DFT results

Calculations on Cs2RuCl2F4 in #69 with r2SCAN yield an E(VB) − E(VB−1) in the spin channel of the valence-band maximum of 0.64 eV.
Calculations on Sc2IrO6 (scandium iridium oxide) in #136 with r2SCAN yield an E(VB) − E(VB−1) in the spin channel of the valence-band maximum of 0.11 eV.
With r²SCAN+rVV10, we obtain for Cs3Ac2US6 (cesium actinium uranium sulfide) in #12 an E(VB) − E(VB−1) in the spin channel of the valence-band maximum of 0.01 eV.
Calculations on LaTi11O20 (lanthanum titanium oxide) in #2 with r²SCAN+U yield an E(VB) − E(VB−1) in the spin channel of the valence-band maximum of 0.00 eV.
With r²SCAN+U, we obtain for Mg2NiO3 (magnesium nickel oxide) in #71 an E(VB) − E(VB−1) in the spin channel of the valence-band maximum of 0.08 eV.
Calculations on Li4MnRhO6 in C2 with r²SCAN+U yield an E(VB) − E(VB−1) in the spin channel of the valence-band maximum of 0.18 eV.
With r²SCAN+U+rVV10, we obtain for SrPbMnBr6 (strontium lead manganese bromide) in #163 an E(VB) − E(VB−1) in the spin channel of the valence-band maximum of 0.20 eV.
Calculations on Ag2Cr2AsS6 in #12 with r2SCAN yield an E(VB) − E(VB−1) in the spin channel of the valence-band maximum of 0.30 eV.
With r²SCAN+U, we obtain for ZnAlVO4 (zinc aluminum vanadium oxide) in #74 an E(VB) − E(VB−1) in the spin channel of the valence-band maximum of 0.03 eV.
Calculations on Ba2LaFe3O9 in P-3m1 with r²SCAN+U yield an E(VB) − E(VB−1) in the spin channel of the valence-band maximum of 0.00 eV.
Calculations on Li4GaRuO6 (lithium gallium ruthenium oxide) in #5 with r2SCAN yield an E(VB) − E(VB−1) in the spin channel of the valence-band maximum of 0.09 eV.
Calculations on Cs2Pt3NpS6 (cesium platinum neptunium sulfide) in #69 with r²SCAN+rVV10 yield an E(VB) − E(VB−1) in the spin channel of the valence-band maximum of 0.00 eV.
Calculations on BaCoCm2S5 in #140 with r2SCAN yield an E(VB) − E(VB−1) in the spin channel of the valence-band maximum of 0.15 eV.
With r²SCAN+U, we obtain for double perovskite Mn2CrSbO6 an E(VB) − E(VB−1) in the spin channel of the valence-band maximum of 0.00 eV.
Calculations on TlAc2CoO6 (thallium actinium cobalt oxide) in #99 with r²SCAN+U yield an E(VB) − E(VB−1) in the spin channel of the valence-band maximum of 0.60 eV.
With r2SCAN, we obtain for KCoIrSe3 (potassium cobalt iridium selenide) in #11 an E(VB) − E(VB−1) in the spin channel of the valence-band maximum of 0.12 eV.
Calculations on SrAg2FeF8 (strontium silver iron fluoride) in #10 with r²SCAN+U yield an E(VB) − E(VB−1) in the spin channel of the valence-band maximum of 0.17 eV.
Calculations on CaCo3(P2O7)2 in #14 with r²SCAN+U yield an E(VB) − E(VB−1) in the spin channel of the valence-band maximum of 0.10 eV.
With r²SCAN+U+rVV10, we obtain for Cs2CoBr4 (cesium cobalt bromide) in #11 an E(VB) − E(VB−1) in the spin channel of the valence-band maximum of 0.00 eV.
Calculations on Li2Ni3TeO8 in #12 with r²SCAN+U yield an E(VB) − E(VB−1) in the spin channel of the valence-band maximum of 0.47 eV.
With r²SCAN+U+rVV10, we obtain for In2CrTiF8 (indium chromium titanium fluoride) in #2 an E(VB) − E(VB−1) in the spin channel of the valence-band maximum of 0.08 eV.
Calculations on 8H perovskite NaBa4Ru3O12 with r2SCAN yield an E(VB) − E(VB−1) in the spin channel of the valence-band maximum of 0.00 eV.
Calculations on TiVSe3 (titanium vanadium selenide) in #148 with r2SCAN yield an E(VB) − E(VB−1) in the spin channel of the valence-band maximum of 0.17 eV.
Calculations on Ra3CoO5 (radium cobalt oxide) in #140 with r²SCAN+U yield an E(VB) − E(VB−1) in the spin channel of the valence-band maximum of 0.00 eV.
Calculations on Ca3FeRhO6 (calcium iron rhodium oxide) in #167 with r²SCAN+U yield an E(VB) − E(VB−1) in the spin channel of the valence-band maximum of 0.00 eV.
With r2SCAN, we obtain for NaNpMo2O8 (sodium neptunium molybdenum oxide) in #82 an E(VB) − E(VB−1) in the spin channel of the valence-band maximum of 0.03 eV.
Calculations on Na2PaUO6 in P21/c with r2SCAN yield an E(VB) − E(VB−1) in the spin channel of the valence-band maximum of 0.00 eV and a depth of the opposite-spin valence-band top below the VBM of 1.76 eV.
Calculations on SrMn2O4 in Pmmn with r²SCAN+U yield an E(VB) − E(VB−1) in the spin channel of the valence-band maximum of 0.00 eV.
With r²SCAN+U, we obtain for modified spinel Co2SiO4 an E(VB) − E(VB−1) in the spin channel of the valence-band maximum of 0.01 eV.
Calculations on InPuCl4 (indium plutonium chloride) in #15 with r²SCAN+rVV10 yield an E(VB) − E(VB−1) in the spin channel of the valence-band maximum of 0.00 eV and a depth of the opposite-spin valence-band top below the VBM of 0.75 eV.
Calculations on Tl2Fe3S4 (thallium iron sulfide) in #72 with r2SCAN yield an E(VB) − E(VB−1) in the spin channel of the valence-band maximum of 0.04 eV.
Calculations on Mg14MnTiO16 (magnesium manganese titanium oxide) in #47 with r²SCAN+U yield an E(VB) − E(VB−1) in the spin channel of the valence-band maximum of 0.00 eV.